DFT results

I-for-H exchanged 4H-SiC(0001̄) (12.2 per nm²) starting from one H on every top C, 0.98 nm^2 surface supercell | HSE06//r2SCAN+rVV10 (remark: a rebuilt layer, which a real surface needn't reach; on the hexagonally stacked one of this polytype's two terraces; r2SCAN+rVV10 missed its lab check on level shifts) | ΔE_vac vs. the unmodified surface (referenced to the potential deep in the slab): 1.94 eV
initially bare anatase TiO2(001), after replacing 3.1 O per nm² by 2 Br each, 1.28 nm² cell | HSE06//r2SCAN+rVV10 (remark: a rebuilt layer, which a real surface needn't reach; the starting surface has a lower form) | ΔE_vac vs. the unmodified surface (referenced to the potential deep in the slab): 1.25 eV
germanium (111), monolayer hydrogen-terminated (one H per top Ge atom), after 7.2 H per nm² are replaced by chlorine, 1.25 nm^2 surface supercell | r2SCAN+rVV10 (remark: this method missed its lab check on level shifts) | ΔE_vac vs. the unmodified surface (referenced to the potential deep in the slab): 1.70 eV